Computed values

| Crystal | Space group | Functional | Result | experiment |
|---|---|---|---|---|
| SnSe3 | C2/m | r2SCAN+rVV10 | theoretical density 5.51 g cm⁻³; energy relative to competing phases 77 meV/atom; cohesive energy (E_coh) 3.13 eV per atom; DOS(EF) 0.31 per eV per atom | - |
| Mn3SiC | R-3m | DFT (r2SCAN) | theoretical density 5.63 g cm⁻³; energy relative to competing phases 147 meV/atom; cohesive energy (E_coh) 4.48 eV per atom; DOS(EF) 0.74 per eV per atom | - |
| AlBa2H7 | C2/c | r2SCAN+rVV10 | theoretical density 3.71 g cm⁻³; energy relative to competing phases -30 meV/atom; cohesive energy (E_coh) 3.01 eV per atom | - |
| CrVS3 | P-1 | DFT (r2SCAN) | theoretical density 3.83 g cm⁻³; energy relative to competing phases 38 meV/atom; cohesive energy (E_coh) 4.51 eV per atom; DOS(EF) 0.08 per eV per atom | - |
| RhNi3Li2O8 | C2/m | r2SCAN+U | theoretical density 5.11 g cm⁻³; energy relative to competing phases 16 meV/atom | - |
| OsTi10Sb5 | I422 | DFT (r2SCAN) | theoretical density 7.30 g cm⁻³; energy relative to competing phases 32 meV/atom; cohesive energy (E_coh) 4.78 eV per atom; DOS(EF) 0.63 per eV per atom | - |
| Hf3C2Sb | P63/mmc | DFT (r2SCAN) | theoretical density 12.05 g cm⁻³; energy relative to competing phases 3 meV/atom; cohesive energy (E_coh) 7.11 eV per atom; DOS(EF) 0.32 per eV per atom | - |
| ordered Mg0.25Zn0.75Te | I-42m | r2SCAN+rVV10 | theoretical density 5.16 g cm⁻³; energy relative to competing phases 14 meV/atom; cohesive energy (E_coh) 2.75 eV per atom | - |
| GdNbO4 | C2/c | DFT (r2SCAN) | theoretical density 6.85 g cm⁻³; energy relative to competing phases -113 meV/atom; cohesive energy (E_coh) 7.05 eV per atom | - |
| D019 Ti3In | P63/mmc | DFT (r2SCAN) | theoretical density 5.97 g cm⁻³; energy relative to competing phases 20 meV/atom; cohesive energy (E_coh) 4.29 eV per atom; DOS(EF) 0.68 per eV per atom | - |
| AsTe2 | P-3m1 | rev-vdW-DF2 | theoretical density 6.35 g cm⁻³; energy relative to competing phases 12 meV/atom | - |
| CeSrH4 | P4/mmm | DFT (r2SCAN) | theoretical density 4.18 g cm⁻³; energy relative to competing phases 38 meV/atom; cohesive energy (E_coh) 3.15 eV per atom; DOS(EF) 0.30 per eV per atom | - |
| hexagonal ZrO | - | DFT (r2SCAN) | theoretical density 6.92 g cm⁻³; energy relative to competing phases -42 meV/atom; cohesive energy (E_coh) 7.17 eV per atom; DOS(EF) 0.02 per eV per atom | - |
| Ir7Mn | Fm-3m | DFT (r2SCAN) | theoretical density 20.61 g cm⁻³; cohesive energy (E_coh) 6.78 eV per atom | - |
| Sn5S6 | P-1 | DFT (r2SCAN) | theoretical density 4.35 g cm⁻³; energy relative to competing phases 53 meV/atom; cohesive energy (E_coh) 3.53 eV per atom | - |
| nickeline (NiAs) | - | r2SCAN+rVV10 | theoretical density 7.97 g cm⁻³; energy relative to competing phases 6 meV/atom; cohesive energy (E_coh) 4.29 eV per atom; DOS(EF) 0.46 per eV per atom | density = 7.57 g/cm³ (niccolite, 273 K) |